DFT results

Compound; Case; Functional; Remark; Result
amorphous In-Ga mixed oxide with a molar In-to-Ga ratio of 1:1; "O atom (bonded to 4 In; 3.63 Å from the defect) at an O vacancy holding one H (charge +1; as H on metal; the missing O was bonded to 4 In; nearest metals In at 2.2 Å, In at 2.3 Å, In at 2.4 Å, In at 2.5 Å and In at 3.7 Å)"; r²SCAN; "such values missed their lab check; a learned potential made the glass"; "¹⁷O C_Q 2.03 MHz; quadrupolar asymmetry parameter ηQ 0.16"
reduced-density amorphous InGaZnO₄ (ρ = 5.53 g cm⁻³); "O atom (bonded to 2 In and 1 Zn; 3.07 Å from the defect) at an O vacancy (charge 0; the missing O was bonded to 3 In and 1 Ga; nearest metals In at 1.7 Å, Ga at 1.8 Å, In at 2.4 Å, In at 2.6 Å and Zn at 3.3 Å)"; LAK on r2SCAN geometries; "such values missed their lab check; a learned potential made the glass"; ¹⁷O C_Q 4.07 MHz
amorphous multicomponent oxide with In, Ga and Zn cations in a mole ratio of 2:2:1; O atom (bonded to 2 In and 2 Ga at 1.87 to 2.28 Å), no defects, quench #8; r2SCAN with semicore states; "such values missed their lab check; a learned potential made the glass"; ¹⁷O C_Q 2.54 MHz
amorphous In-Ga-Zn oxide (In:Ga:Zn = 2:1:1); "O atom (neighbours Ga at 1.92 Å (which has 6 O), In at 2.01 Å (5 O), In at 2.06 Å (4 O); 3.33 Å from the defect) at an O vacancy holding one H (charge -1; as H on metal; the missing O was bonded to 3 In and 1 Zn; nearest metals Zn at 1.9 Å, In at 2.2 Å, In at 2.2 Å, In at 2.8 Å and Zn at 3.5 Å)"; LAK on r2SCAN geometries; "such values missed their lab check; a learned potential made the glass; it may ionize in a larger cell; metals trap two of the electrons, and in HSE06 such forms are almost never as stable as charge +1"; "¹⁷O C_Q 3.89 MHz; quadrupolar asymmetry parameter ηQ 0.59"
amorphous In-Ga-Zn oxide (In:Ga:Zn = 2:1:2); "O atom (bonded to 2 In and 2 Zn; 3.78 Å from the defect) at an O vacancy (charge +2; the missing O was bonded to 3 In; nearest metals In at 2.5 Å, In at 2.5 Å, In at 2.5 Å, In at 3.3 Å and Zn at 3.4 Å)"; r²SCAN; "such values missed their lab check; a learned potential made the glass; includes a lasting rearrangement of the glass"; "¹⁷O C_Q 4.14 MHz; quadrupolar asymmetry parameter ηQ 0.43"
amorphous In-Zn oxide (In:Zn = 1:1); "O atom (bonded to 1 In and 3 Zn; 3.66 Å from the defect) at interstitial H (charge +1; as a hydroxyl; nearest metals Zn at 2.4 Å, In at 2.5 Å, Zn at 2.6 Å, In at 2.6 Å and In at 2.7 Å)"; HSE06 on r2SCAN geometries; "such values missed their lab check; a learned potential made the glass; the sign means little, as η is near 1"; ¹⁷O C_Q -2.04 MHz
amorphous In-Zn mixed oxide with a molar In-to-Zn ratio of 5:1; "O atom (bonded to 1 In and 2 Zn; 3.45 Å from the defect) at an O vacancy holding one H (charge +1; as H on metal; the missing O was bonded to 1 In and 2 Zn; nearest metals In at 1.8 Å, Zn at 2.1 Å, Zn at 2.7 Å, In at 3.6 Å and In at 3.6 Å)"; HSE06 on r2SCAN geometries; "such values missed their lab check; a learned potential made the glass"; ¹⁷O C_Q 5.74 MHz
amorphous multicomponent oxide with In, Ga and Zn cations in a mole ratio of 3:2:1; "O atom (bonded to 1 In, 2 Ga and 1 Zn; 3.78 Å from the defect) at an O vacancy holding two H (charge 0; as two H on metals; the missing O was bonded to 2 In and 1 Zn; nearest metals In at 2.0 Å, Zn at 2.3 Å, In at 2.4 Å, Ga at 2.8 Å and Ga at 3.4 Å)"; LAK on r2SCAN geometries; "such values missed their lab check; a learned potential made the glass"; ¹⁷O C_Q 3.23 MHz
amorphous In2O3; "O atom (bonded to 3 In; 3.33 Å from the defect) at an O vacancy (charge +2; the missing O was bonded to 3 In; nearest metals In at 2.5 Å, In at 2.7 Å, In at 2.8 Å, In at 2.9 Å and In at 3.6 Å)"; r²SCAN; "such values missed their lab check; a learned potential made the glass"; "¹⁷O C_Q 5.66 MHz; quadrupolar asymmetry parameter ηQ 0.36"
amorphous In-Zn oxide (In:Zn = 1:2); O atom (bonded to 1 In and 3 Zn at 1.94 to 2.14 Å) (the higher in coupling of 2 such), defect-free, quenched sample 2; r²SCAN; "such values missed their lab check; a learned potential made the glass"; "¹⁷O C_Q 3.16 MHz; quadrupolar asymmetry parameter ηQ 0.75"
amorphous multicomponent oxide with In, Ga and Zn cations in a mole ratio of 10:1:1; "O atom (bonded to 2 In and 2 Zn; 3.38 Å from the defect) at an O vacancy (charge 0; the missing O was bonded to 2 In and 1 Zn; nearest metals In at 1.7 Å, In at 1.9 Å, Zn at 2.1 Å, In at 3.4 Å and In at 3.5 Å)"; r²SCAN; "such values missed their lab check; a learned potential made the glass; it may ionize in a larger cell"; "¹⁷O C_Q 1.36 MHz; quadrupolar asymmetry parameter ηQ 0.35"
amorphous Ga-Zn oxide (Ga:Zn = 2:1); O atom (bonded to 3 Ga at 1.88 to 1.94 Å), defect-free, quenched sample 2; HSE06 on r2SCAN geometries; "such values missed their lab check; a learned potential made the glass"; ¹⁷O C_Q 6.25 MHz
amorphous multicomponent oxide with In, Ga and Zn cations in a mole ratio of 2:1:3; "O atom (bonded to 1 In and 3 Zn; 3.91 Å from the defect) at an O vacancy holding one H (charge +1; as H on metal; the missing O was bonded to 1 In, 2 Ga and 1 Zn; nearest metals Ga at 1.8 Å, Zn at 2.0 Å, Ga at 2.3 Å, In at 2.6 Å and In at 3.3 Å)"; LAK on r2SCAN geometries; "such values missed their lab check; a learned potential made the glass; the sign means little, as η is near 1"; ¹⁷O C_Q -3.01 MHz
amorphous multicomponent oxide with In, Ga and Zn cations in a mole ratio of 3:1:2; "O atom (bonded to 2 In and 2 Zn; to 1 In and 2 Zn without the defect; 2.87 Å from the defect) at an O vacancy (charge +2; the missing O was bonded to 1 In, 1 Ga and 2 Zn; nearest metals Zn at 2.3 Å, In at 2.7 Å, Zn at 2.7 Å, Ga at 2.9 Å and Ga at 3.3 Å)"; HSE06 on r2SCAN geometries; "such values missed their lab check; a learned potential made the glass"; ¹⁷O C_Q 4.68 MHz
amorphous multicomponent oxide with In, Ga and Zn cations in a mole ratio of 1:1:4; "O atom (bonded to 1 In, 1 Ga and 1 Zn; 2.80 Å from the defect) at an O vacancy holding one H (charge -1; as H on metal; the missing O was bonded to 1 In and 3 Zn; nearest metals Ga at 1.5 Å, In at 1.8 Å, Zn at 2.5 Å, Zn at 2.6 Å and Zn at 3.3 Å)"; LAK on r2SCAN geometries; "such values missed their lab check; a learned potential made the glass; metals trap two of the electrons, and in HSE06 such forms are almost never as stable as charge +1"; ¹⁷O C_Q 4.73 MHz
am-Ga₂O₃; "O atom (bonded to 3 Ga; 3.32 Å from the defect) at interstitial H (charge -1; as a hydroxyl; nearest metals Ga at 2.4 Å, Ga at 2.7 Å, Ga at 3.6 Å, Ga at 3.7 Å and Ga at 3.7 Å)"; LAK on r2SCAN geometries; "such values missed their lab check; a learned potential made the glass; metals trap two of the electrons, and in HSE06 such forms are almost never as stable as charge +1"; ¹⁷O C_Q 5.08 MHz
amorphous In-Ga-Zn oxide (In:Ga:Zn = 1:4:1); "O atom (bonded to 2 In and 1 Ga; 2.77 Å from the defect) at interstitial H (charge -1; as H on metal; nearest metals In at 1.9 Å, In at 2.0 Å, Zn at 2.8 Å, In at 2.9 Å and Ga at 3.2 Å)"; r²SCAN; "such values missed their lab check; a learned potential made the glass; usually not the lowest form at this charge"; "¹⁷O C_Q 4.25 MHz; quadrupolar asymmetry parameter ηQ 0.89"
amorphous In-Ga mixed oxide with a molar In-to-Ga ratio of 3:1; O atom (bonded to 4 In at 2.12 to 2.22 Å), no defects, quench #3; r²SCAN; "such values missed their lab check; a learned potential made the glass; the sign means little, as η is near 1"; "¹⁷O C_Q 2.47 MHz; quadrupolar asymmetry parameter ηQ 0.94"
amorphous Ga-Zn mixed oxide with a molar Ga-to-Zn ratio of 1:2; O atom (bonded to 1 Ga and 3 Zn at 1.87 to 2.11 Å), no defects, quench #2; r²SCAN; "such values missed their lab check; a learned potential made the glass"; "¹⁷O C_Q -2.30 MHz; quadrupolar asymmetry parameter ηQ 0.52"
amorphous In-Ga mixed oxide with a molar In-to-Ga ratio of 1:2; "O atom (bonded to 1 In and 3 Ga; 3.93 Å from the defect) at interstitial H (charge +1; as a hydroxyl; nearest metals Ga at 2.5 Å, Ga at 2.6 Å, In at 2.7 Å, Ga at 2.7 Å and In at 2.9 Å)"; HSE06 on r2SCAN geometries; "such values missed their lab check; a learned potential made the glass; includes a lasting rearrangement of the glass"; ¹⁷O C_Q 3.63 MHz
amorphous Ga-Zn mixed oxide with a molar Ga-to-Zn ratio of 1:1; "O atom (bonded to 2 Ga and 2 Zn; 3.12 Å from the defect) at an O vacancy holding one H (charge -1; as H on metal; the missing O was bonded to 2 Ga and 2 Zn; nearest metals Ga at 1.3 Å, Zn at 1.8 Å, Zn at 2.1 Å, Zn at 3.2 Å and Zn at 3.4 Å)"; r²SCAN; "such values missed their lab check; a learned potential made the glass; metals trap two of the electrons, and in HSE06 such forms are almost never as stable as charge +1"; "¹⁷O C_Q -1.95 MHz; quadrupolar asymmetry parameter ηQ 0.65"
amorphous multicomponent oxide with In, Ga and Zn cations in a mole ratio of 1:3:2; O atom (bonded to 1 In, 1 Ga and 2 Zn at 1.84 to 2.14 Å), no defects, quench #2; LAK on r2SCAN geometries; "such values missed their lab check; a learned potential made the glass"; ¹⁷O C_Q 2.67 MHz
amorphous In-Zn mixed oxide with a molar In-to-Zn ratio of 1:3; "O atom (bonded to 1 In and 3 Zn; to 2 In and 2 Zn without the defect; 3.17 Å from the defect) at an O vacancy holding one H (charge -1; as H on metal; the missing O was bonded to 1 In and 3 Zn; nearest metals Zn at 2.0 Å, Zn at 2.1 Å, Zn at 2.4 Å, In at 2.5 Å and Zn at 3.1 Å)"; r²SCAN; "such values missed their lab check; a learned potential made the glass; it may ionize in a larger cell; metals trap two of the electrons, and in HSE06 such forms are almost never as stable as charge +1; includes a lasting rearrangement of the glass"; "¹⁷O C_Q 2.43 MHz; quadrupolar asymmetry parameter ηQ 0.80"
amorphous In-Ga-Zn oxide (In:Ga:Zn = 1:3:6); "O atom (bonded to 1 Ga and 3 Zn; 3.02 Å from the defect) at interstitial H (charge -1; as H on metal; nearest metals Zn at 1.6 Å, Zn at 1.6 Å, In at 2.7 Å, Zn at 3.1 Å and Zn at 3.2 Å)"; HSE06 on r2SCAN geometries; "such values missed their lab check; a learned potential made the glass; usually not the lowest form at this charge; includes a lasting rearrangement of the glass"; ¹⁷O C_Q 3.44 MHz
amorphous multicomponent oxide with In, Ga and Zn cations in a mole ratio of 5:1:3; O atom (bonded to 2 In and 1 Zn at 1.97 to 2.13 Å), no defects, quench #3; r2SCAN with semicore states; "such values missed their lab check; a learned potential made the glass"; ¹⁷O C_Q 2.95 MHz
amorphous multicomponent oxide with In, Ga and Zn cations in a mole ratio of 5:1:6; O atom (bonded to 2 In and 2 Zn at 1.94 to 2.16 Å), no defects, quench #2; LAK on r2SCAN geometries; "such values missed their lab check; a learned potential made the glass"; ¹⁷O C_Q -1.46 MHz
amorphous multicomponent oxide with In, Ga and Zn cations in a mole ratio of 2:3:1; "O atom (bonded to 1 In and 2 Ga; 3.67 Å from the defect) at an O vacancy (charge 0; the missing O was bonded to 1 In, 1 Ga and 1 Zn; nearest metals Ga at 1.4 Å, Zn at 2.0 Å, In at 2.0 Å, In at 3.3 Å and Zn at 3.4 Å)"; HSE06 on r2SCAN geometries; "such values missed their lab check; a learned potential made the glass; the sign means little, as η is near 1"; ¹⁷O C_Q -4.74 MHz
amorphous multicomponent oxide with In, Ga and Zn cations in a mole ratio of 4:1:1; "O atom (bonded to 1 In and 3 Zn; 2.80 Å from the defect) at interstitial H (charge -1; as H on metal; nearest metals Zn at 1.7 Å, In at 2.3 Å, In at 2.4 Å, In at 2.5 Å and In at 3.0 Å)"; LAK on r2SCAN geometries; "such values missed their lab check; a learned potential made the glass; usually not the lowest form at this charge; includes a lasting rearrangement of the glass; the sign means little, as η is near 1"; ¹⁷O C_Q 0.81 MHz
amorphous multicomponent oxide with In, Ga and Zn cations in a mole ratio of 1:1:2; "O atom (bonded to 1 In, 1 Ga and 2 Zn; 2.39 Å from the defect) at an O vacancy holding one H (charge -1; as H on metal; the missing O was bonded to 1 In, 1 Ga and 2 Zn; nearest metals In at 1.7 Å, In at 2.1 Å, Zn at 2.2 Å, Ga at 2.7 Å and Zn at 3.2 Å)"; r²SCAN; "such values missed their lab check; a learned potential made the glass; metals trap two of the electrons, and in HSE06 such forms are almost never as stable as charge +1; includes a lasting rearrangement of the glass"; "¹⁷O C_Q 3.22 MHz; quadrupolar asymmetry parameter ηQ 0.35"
amorphous multicomponent oxide with In, Ga and Zn cations in a mole ratio of 4:2:3; "O atom (bonded to 2 In and 1 Ga; 1.83 Å from the defect) at interstitial H (charge +1; as a hydroxyl; nearest metals In at 2.6 Å, In at 2.6 Å, In at 2.7 Å, Ga at 2.8 Å and In at 3.0 Å)"; HSE06 on r2SCAN geometries; "such values missed their lab check; a learned potential made the glass"; ¹⁷O C_Q 4.60 MHz
amorphous In-Ga mixed oxide with a molar In-to-Ga ratio of 2:1; "O atom (bonded to 3 In and 1 Ga; 2.47 Å from the defect) at an O vacancy holding one H (charge -1; as H on metal; the missing O was bonded to 2 In and 1 Ga; nearest metals In at 1.4 Å, In at 1.9 Å, Ga at 2.2 Å, In at 3.4 Å and In at 3.4 Å)"; LAK on r2SCAN geometries; "such values missed their lab check; a learned potential made the glass; metals trap two of the electrons, and in HSE06 such forms are almost never as stable as charge +1; the sign means little, as η is near 1"; ¹⁷O C_Q 1.49 MHz